Calculated properties

Calculations on the (11-1) surface of Cu2GaAlSe2S2 [C2] (ending in Cu over Se, from the bulk band edges) with r2SCAN yield an electron affinity χ of 3.94 eV.
With HSE06, we obtain for the (001) surface plane of CuLaSrSe₃ [Cmcm] (terminated by a half-occupied layer of SrCuSe, with Se beneath, from the bulk band edges) an electron affinity χ of 3.60 eV.
With r2SCAN+rVV10, we obtain for the (010) surface plane of ordered CdTe₀.₇₅S₀.₂₅ [Pmm2] (CdS-terminated, with CdTe beneath, from the bulk band edges) an electron affinity χ of 4.53 eV.
Calculations on the (010) surface of ZnGeN2 [P21/c] (ending in ZnGeN2 over ZnGeN2, from the bulk band edges) with r2SCAN yield an electron affinity χ of 4.04 eV.
Calculations on the (110) surface plane of thiospinel Rh₂FeS₄ (FeRhS₂-terminated, with S beneath, from the bulk band edges) with r2SCAN yield an electron affinity χ of 5.19 eV.
Calculations on the (101) surface plane of Tl₃B₃S₁₀ [P1̄] (Tl-terminated, with 2 Tl beneath, from the bulk band edges) with HSE06 yield an electron affinity χ of 2.74 eV.
With r2SCAN, we obtain for the (001) surface of La5CuTi2O7S5 [Pnma] (ending in S over half a plane of La, LaS and O, from the bulk band edges) an electron affinity χ of 3.41 eV.
With r2SCAN, we obtain for the (023) surface plane of alpha-PbO2-type tin(IV) oxide [Pbcn] (SnO₂-terminated, with SnO₂ beneath, from the bulk band edges) an electron affinity χ of 5.52 eV. In experiments on SnO2 (P42/mnm), the electron affinity is 4.8 eV.
With r2SCAN+U, we obtain for the (221) surface plane of VLa₃O₆ [Cmc2₁] (O-terminated, with O and O beneath, from the bulk band edges) an electron affinity χ of 1.83 eV.
Calculations on the (100) surface plane of MgBaH₄ [Cmcm] (MgBaH4-terminated, with MgBaH4 beneath, from the bulk band edges) with HSE06 yield an electron affinity χ of 0.59 eV.
With HSE06, we obtain for the (107) surface plane of Bi₂Sr₃BaO [I4mm] (Bi-terminated, with Sr (out of SrO) and Sr beneath, from the bulk band edges) an electron affinity χ of 2.94 eV.
Calculations on the (101̄0) surface plane of h-yttrium indate (O-terminated, with YInO, O and YInO₃ beneath, from the bulk band edges) with HSE06 yield an electron affinity χ of 2.64 eV.
Calculations on the (010) surface plane of uranyl dihydroxide (UO₂(OH)₂) [Cmce] (OH-terminated, with O beneath, from the bulk band edges) with r2SCAN+rVV10 yield an electron affinity χ of 4.77 eV.
With HSE06, we obtain for the (111) surface of Hg2GeO4 [Fddd] (ending in Hg over O, from the bulk band edges) an electron affinity χ of 5.19 eV.
With HSE06, we obtain for the (101) surface of Ti3Ni4Sb4 [I-42m] (ending in Sb over Ni, from the bulk band edges) an electron affinity χ of 4.09 eV.
With r2SCAN, we obtain for the (001) surface plane of tetragonal hafnium(IV) oxide (O-terminated, with Hf beneath, from the bulk band edges) an electron affinity χ of 3.04 eV. Experiment gives HfO2 (phase not stated) an electron affinity of 2.5 eV.
With HSE06, we obtain for the (112) surface plane of Cu₂Ag₂O₃ [I4₁/amd] (terminated by a half-occupied layer of AgCuO₂, with AgCuO beneath, from the bulk band edges) an electron affinity χ of 3.95 eV.
Calculations on the (110) surface plane of NbTa₂O₇F [Cmmm] (terminated by a half-occupied layer of F, with O beneath, from the bulk band edges) with HSE06 yield an electron affinity χ of 5.38 eV.
With HSE06, we obtain for the (112̄0) surface plane of PtCa₄O₆ [R3̄c] (Ca₂O₂-terminated, with Ca beneath, from the bulk band edges) an electron affinity χ of 0.62 eV.
Calculations on the (011) surface of C8H8Cu2N8 [P21/c] (ending in N over N2H, from the bulk band edges) with r2SCAN+rVV10 yield an electron affinity χ of 2.99 eV.
With HSE06, we obtain for the (010) surface of K3DyAs2S8 [C2/c] (ending in half a plane of K over KS2, from the bulk band edges) (remark: 4f levels left out) an electron affinity χ of 2.45 eV.
With HSE06, we obtain for the (001) surface plane of Cu₂BaSi₂O₇ [Pnma] (terminated by 2 O, with 2 Cu beneath, from the bulk band edges) an electron affinity χ of 2.79 eV.
Calculations on the (201) surface plane of HfZn₂O₄ [C2/m] (O-terminated, with Zn beneath, from the bulk band edges) with HSE06 yield an electron affinity χ of 2.80 eV.
With r2SCAN, we obtain for the (100) surface plane of dipotassium dimolybdate (K₂Mo₂O₇) [P1̄] (O-terminated, with O beneath, from the bulk band edges) an electron affinity χ of 3.46 eV.